Computed values

With PBEsol, we obtain for Ca4BaTe5 (I4/mmm) a heat of formation of -1.6 eV/atom.